Computed values

RPBE//r2SCAN+rVV10 run on 5-coordinated surface site of GaF3 (01-12), reaction Ga* + 3 F* + CH3SH(g) → Ga vacancy + GaF2(SCH3)(g) + HF(g) at a top Ga atom (originally bonded to 5 F), surface area of 2.01 nm² per cell (remark: r2SCAN+rVV10 missed its lab check on which materials etch) finished: overall reaction energy per atom removed = 2.01 eV
HSE06-D3(BJ)//r2SCAN+rVV10 run on bulk solid LiF (Fm-3m), etch reaction LiF(s) + N2H4(g) → LiF(N2H4)(g) (remark: only r2SCAN+rVV10 has a lab check's verdict) finished: overall reaction energy per atom removed = 2.09 eV